| formula | symmetry | case | theory | remark | result |
|---|---|---|---|---|---|
| decomposition of surface-bound O3 to surface-bound O2 and oxygen adatom on Ni(111) | - | - | harmonic transition-state theory on rev-vdW-DF2 | this method missed its lab check on barriers; it probably has a faster way to split; no saddle, as the path falls straight to the products; further bonds break past the saddle | lg(k_rev/s⁻¹) at 300 °C, site-normalised, unit coverages -8.6 |
| 3C-SiC crystal (F-43m) with 3.0×10²¹ vanadium atoms per cubic centimeter incorporated on 6.25% of its silicon sites | - | periodic dopant array, charge state q = 0, cell fixed to the undoped r2SCAN lattice, local symmetry -42m, no SOC | HSE06 on r2SCAN geometries | not checked against measurements; another form is close in energy, and other methods may prefer it | V d-band center (minority spin, in the conduction band) relative to the valence band maximum 4.21 eV; bottom of the V d level in the conduction band in the minority-spin channel, referenced to the valence band maximum 3.20 eV; top of the minority-spin V d level in the conduction band above the valence band edge 5.42 eV; occupancy of the minority-spin V d level in the conduction band 0.0 %; V weight of the minority-spin V d level in the CB 61 % |
| m-HfO2 | - | Ta_{Hf}-Ba_{Hf} associate, overall spin moment 1 μB when the defect charge is 0, 0 μB when it is -1, metastable arrangement when it is -1 | DFT-r2SCAN | one charge is never the lowest (negative U) | configuration coordinate displacement ΔQ for the 0/-1 transition 4.78 amu^½ Å; max. atomic displacement, 0/-1 0.27 Å |
| aqueous cleavage of the Si-N bond of Si(OPO(OH)2)(OH)2-NHSiH3 (a cluster model of nitride in phosphoric acid) by two HF | - | 3 extra explicit H2O, [preassociated etchant] = 1 M, associative mechanism | ωB97M-V/SMD//B3LYP-D4 | this method missed its lab check | electronic energy ΔE of the product complex referenced to the free reactants -177.1 kJ mol⁻¹ |
| wurtzite GaN | #186 | N_{i}-Sc_{Ga} associate, total magnetic moment 1 μB for q = 0 and 0 μB for q = -1 | DFT-r2SCAN | such values missed their lab check | Franck–Condon energy EFC in final charge state 0, from the ground-state geometry of initial charge state -1 0.90 eV; dimensionless Huang–Rhys coupling constant S for the defect relaxing in charge state 0 from its charge -1 geometry 32; effective vibrational energy ħΩ of the charge 0 state along the 0/-1 configuration coordinate 25 meV; Franck–Condon energy EFC in final charge state -1, from the ground-state geometry of initial charge state 0 0.84 eV; dimensionless Huang–Rhys coupling constant S for the defect relaxing in charge state -1 from its charge 0 geometry 18; effective vibrational energy ħΩ of the charge -1 state along the 0/-1 configuration coordinate 43 meV |
| adsorbed Si3H8 reacting with adsorbed Cl to give adsorbed SiH3SiH2SiH2 plus adsorbed HCl on the Si-terminated (10-12) surface of NbSi2 precovered with 9.1 Cl per nm² | - | surface cell area 1.53 nm² | r2SCAN+rVV10//rev-vdW-DF2 | not checked against measurements; the surface itself rearranges; an adsorbed state may be short-lived; it may split as it lands; the layer rearranges into a higher form than its reference, and a lower one may exist; the layer rearranges into a lower form than its reference; the layer has a lower arrangement that the search missed; the search may have missed a lower arrangement of the layer; may include a further rebuilding of the surface | reaction energy with each species adsorbed separately 0.56 eV |
| amorphous In-Ga-O with In:Ga = 3:1 | - | In atom (bonded to 6 O; 3.85 Å from the defect) at an O vacancy with one H 2.3 Å away (charge -1; as H on metal; the missing O was bonded to 4 In; the metals nearest to the vacant site are Ga at 1.6 Å, In at 2.2 Å, In at 2.3 Å, In at 2.6 Å and In at 3.7 Å) | LAK on r2SCAN geometries | such values missed their lab check, which had only other elements; a learned potential made the glass; it may ionize in a larger cell; metals trap two of the electrons, and in HSE06 such forms are almost never as stable as charge +1 | quadrupole coupling constant C_Q of ¹¹⁵In -209 MHz |
| gas-phase protonolysis TS for SnCl4 + (CH3)3CNH2 → Sn((CH3)3CNH)Cl3 + HCl | - | reaction path with 2S+1 = 1 | ωB97X-D3(BJ) | - | magnitude of ν_imag 448 cm⁻¹; net Hirshfeld charge on the first reactant moiety -0.19 e |
| clean MgO(100) | - | one impact of a neutral 50 eV Ar atom, incident along the normal, on a line that passes 0.62 Å from O at the top and 1.48 Å from Mg at the top, slab at 0 K, at the moment of the greatest force on the projectile | RPBE on r2SCAN geometries | not checked against measurements; one trajectory, not a mean | system potential energy measured from that of the unperturbed target and the free projectile 17.12 eV |
| (0001)-oriented β-Si3N4 with 6.0 F per nm² and 6.0 NH per nm² | - | Al atom (bonded to 3 C, and to F of the surface) of intact adsorbed AlEt3, coverage 0.67 × 10¹⁴ cm⁻² | r2SCAN+rVV10 | at best metastable, as a reacted form is lower | Al-C bond distance 1.97 Å; r(Al_ads–F_surf) 2.12 Å; height along the surface normal, measured from the adsorbate-free slab's topmost heavy atom 2.1 Å |
| NiSi | Pnma | Ir migration by the vacancy mechanism, starting from Ir on Si's site and a vacancy of Si, whose lowest pair has Ir moved to Ni's site, axes b < a < c | RPBE on r2SCAN geometries | not checked against measurements; activation energies built on it missed their lab check | migration energy along [010] 1.48 eV; in-plane (100) migration barrier, upper bound 1.71 eV; upper bound on the barrier to 3D long-range migration, Em 1.97 eV; highest saddle-point energy for solute jumps, relative to the most stable solute–vacancy pair 1.48 eV |
| amorphous Ga2O3 | - | O atom (bonded to 3 Ga; 2.86 Å from the defect) at interstitial H (charge -1; as a hydroxyl; nearest metals Ga at 2.4 Å, Ga at 2.6 Å, Ga at 3.0 Å, Ga at 3.4 Å and Ga at 3.4 Å) | HSE06 on r2SCAN geometries | such values missed their lab check; a learned potential made the glass; metals trap two of the electrons; includes a lasting rearrangement of the glass | oxygen-17 quadrupolar coupling C_Q 6.56 MHz |
| gas-phase abstraction Rh(EtCp)(chd) + H → Rh(cyclo[CH2CHCHCHCHCH])(EtCp) + H2 | - | chd: 1,3-cyclohexadiene | ωB97X-D3(BJ) | - | Hirshfeld atomic charge of rhodium in product 1 0.30 e; H–H bond distance (new bond, second product) 0.76 Å; Mayer bond order (MBO) of the H–H bond formed in the second product 1.00 |
| gaseous SiH2(NH2)2 | - | name: diaminosilane | G0W0@ωB97X-D3(BJ)//ωB97X-D3(BJ) | - | electron binding energy of occupied level 7, numbered downward from the highest with degenerate levels taken together 18.1 eV |
| bare α-Al2O3(0001) | - | surface Al atom (bonded to 4 O; 1.9 Å below the adsorbate-free surface's top heavy atom) beside the adsorbed product of the step SiCl3* → SiCl2* + Cl* (earlier: Si2Cl6 dissociates at its bond to SiCl3; SiCl3 = trichlorosilyl), coverage 0.73 per nm² | HSE06 ΔSCF on r2SCAN+rVV10 geometries | its lab check passed, but had no case like this; its calibration, in a metal, may not carry over; the product may have lower forms | EB(Al 2p3/2) (adsorbate-free surface E_vac = 0, calibrated to one experimental line) 79.76 eV |
| Hf segregated at the Σ5 (210)[001] symmetric tilt grain boundary in fcc Cu | - | solute swapped for a Cu atom 1.7 Å from the plane of the boundary, one per 0.86 nm² of boundary area | DFT-r2SCAN | this method missed its lab check | E_seg relative to a substitutional site in bulk Cu (negative if bound) -0.93 eV |
| 2H-AlN | - | Cr_{i}, q = +3, 3 unpaired e⁻, directional avg., excl. free-carrier scattering | HSE06 (partly with r2SCAN force constants) + T-matrix and Boltzmann transport | the same calculation in r2SCAN missed its lab check on dopants that give free carriers; the defect's scattering is probably a little low; leaves out scattering by the defect's spin or reorientation | lattice thermal conductivity (LTC) with 1 × 10^17 defects/cm^3 at T = 300 K 339 W/m·K; lattice thermal conductivity (LTC) with 1 × 10^18 defects/cm^3 at T = 300 K 332 W/m·K; phononic thermal conductivity at 300 K with 1 × 10¹⁹ defects per cubic centimetre 278 W/m·K; κph (T = 300 K, N_def = 1 × 10²⁰ cm⁻³) 141 W/m·K; lattice thermal conductivity at 300 K for a defect concentration of 1 × 10²¹ cm⁻³ 48.3 W/m·K |
| the reaction cyclo[C(CH3)(SiI3)CHCHCHCH]* → cyclo[C(CH3)(SiI2)CHCHCHCH]* + I* on Si-terminated ZrSi2(021) (axes c < a < b) | - | - | harmonic transition-state theory on RPBE//rev-vdW-DF2 | - | lg(k_rev/s⁻¹) at 300 °C, site-normalised, unit coverages 1.7; log10 γ at 300 °C, γ = reaction probability per gas-surface collision -15.2 |
| Pb2ZrTiO6 | #160 | Pd_{Zr} | DD-RSH-CAM | this charge state isn't settled | Pd–O nearest-neighbour bond length for charge +5 1.92 Å; displacement of Pd from the lattice site in charge state +5 0.21 Å; Pd–O nearest-neighbour bond length for charge 0 1.93 Å; displacement of Pd from the lattice site in charge state 0 0.28 Å; Pd–O nearest-neighbour bond length for charge -2 2.17 Å; displacement of Pd from the lattice site in charge state -2 0.10 Å |
| inverse spinel Zn2SnO4 | #91 | La_{Sn} | DFT-HSE06 | the carriers may be the host's own; a charge may not be stable; not checked against measurements | max. stable charge state q 1 e |
| the reaction Al(CH3)3* + ZrI4* → Al(CH3)3I* + ZrI3* on Al-terminated D023-ZrAl3(110) | - | - | harmonic transition-state theory on r2SCAN+rVV10//rev-vdW-DF2 | the same calculation in rev-vdW-DF2 missed its lab check on barriers; an adsorbate has partly split; close to its periodic image, so may depend on the cell's size; the path's real top is probably higher; only an estimate, as no saddle converged | lg(k_rev/s⁻¹) at 300 °C, site-normalised, unit coverages 1.2 |
| Mg | P63/mmc | (01-12) surface, 16.9 Å slab, with a stepped cut in a cell of 3.17 × 15.06 Å, for the Mg atom 1.13 Å below the outermost atom | DFT-r2SCAN | - | minimum Mg-Mg distance 3.085 Å |
| HfZrO4 | Pc | Pt on Hf's site, polar orthorhombic phase, Hf and Zr in alternate (001) planes, charge -3, spin 1/2, about C1 symmetry, nucleus: O with 2 Zr at 2.05 to 2.19 Å and 1 Hf at 2.15 Å, 2.64 Å from the atom with the most spin | DFT-HSE06 | this charge is never the stable one; the sign means little, as η is near 1 | ¹⁷O quadrupolar coupling constant CQ -1.31 MHz; ηQ 0.95 |
| gas-phase CH3OH activation by RhCl(PF3) through oxidative addition to yield RhH(CH3O)Cl(PF3) | - | - | PW6B95-D3(BJ)//ωB97X-D3(BJ) | the same calculation in ωB97M-V missed its lab check on activation energies | Δ‡H at 298 K (singlet PES, referenced to separated reactants) 18.8 kJ mol⁻¹ |